Simulation summary

V$_7$Cr in I4/mmm, tetragonal; r2SCAN meta-GGA; heat of formation: 0.02 eV/atom
Tb$_2$Ir$_2$Pb in C2/c, monoclinic; r2SCAN meta-GGA; heat of formation: -0.77 eV/atom
TbIrIn in P$\bar{6}$2m, hexagonal; r2SCAN meta-GGA; heat of formation: -0.82 eV/atom
Cd(NO$_3$)(OH)·H$_2$O in Pbca, orthorhombic; HSE06+D3; heat of formation: -0.87 eV/atom
HfMoC2 in R-3m; r2SCAN meta-GGA; heat of formation: -0.52 eV/atom
IrB2 in Pmmn; r2SCAN meta-GGA; heat of formation: -0.12 eV/atom
Na2Ti12O25 in P1; r2SCAN+U; heat of formation: -3.20 eV/atom
Cu8Ga7RhO16 in P1; r2SCAN meta-GGA; heat of formation: -1.22 eV/atom
Ba$_3$PdAs$_2$ in Pnma, orthorhombic; r2SCAN meta-GGA; heat of formation: -1.18 eV/atom
Pb$_4$Bi$_2$Se$_7$ in R$\bar{3}$m, rhombohedral; r2SCAN+rVV10; heat of formation: -0.57 eV/atom
ZrZn$_2$Ge$_2$ in Cmcm, orthorhombic; r2SCAN meta-GGA; heat of formation: -0.35 eV/atom
Au$_3$HfTe$_4$ in P$\bar{4}$3m, cubic; r2SCAN meta-GGA; heat of formation: -0.39 eV/atom
HgCd$_2$O$_3$ in C2/m, monoclinic; r2SCAN meta-GGA; heat of formation: -0.98 eV/atom
CsLiZnTe2 in I-4m2; r2SCAN+rVV10; heat of formation: -1.05 eV/atom
Ti$_3$SnO$_8$ in P2, monoclinic; r2SCAN meta-GGA; heat of formation: -2.94 eV/atom
TiFe$_{14}$Ga in Cmmm, orthorhombic; r2SCAN meta-GGA; heat of formation: -0.07 eV/atom